DFT results

When orthorhombic Ta2Cr3Mn [Cmmm] is calculated with PET-OMat-S (machine-learned potential), the modulus of rigidity (Hill average) is 86.15 GPa, the E_VRH is 212.2 GPa, the max. Γ phonon freq. (computed cell) is 290.3 1/cm, the energy of mixing ΔE_mix (reference states: Cr5Mn and Ta5Mn, both in space group Cmmm) is 40.26 meV/atom, the ν_H is 0.232 and the aggregate compressional wave velocity V_P is 4.676 km/s. When rhombohedral HfZr2N [R-3m] is calculated with PBEsol, the DOS near E_F (about ±0.2 eV) is 1.046 states/eV per atom, the mean magnitude of the group velocity on the Fermi surface is 2.874 10⁵ m/s, the modulus of rigidity (Hill average) is 60.67 GPa, the E_VRH is 159.1 GPa, the elastic modulus C11 is 284.8 GPa and the elastic modulus C12 is 78.16 GPa.